{"compound": "Sn2GeSSe5", "space_group": "P3m1, #156", "system": "+1.8% shear strain between [11-20] and [1-100]", "method": "r2SCAN+D3(BJ)", "lowest ω_opt(Γ) (< 0 if imaginary) [cm⁻¹]": 17.88}
{"compound": "Cu2CdSiSSe3", "space_group": "Cm, #8", "system": "-1.6% uniaxial strain along [100]", "method": "HSE06 hybrid DFT", "remark": "without LO-TO splitting", "highest optical phonon frequency at Γ [cm⁻¹]": 482}
{"compound": "Ti2NiAu", "space_group": "P4mm, #99", "method": "HSE06 hybrid DFT", "bulk modulus [GPa]": 160}
{"compound": "CuAgGa2Se2Te2", "space_group": "P1, #1", "system": "on the lattice of CuAgAl2Se2Te2", "method": "DFT (PBEsol)", "lowest ω_opt(Γ) (< 0 if imaginary) [cm⁻¹]": 42.07}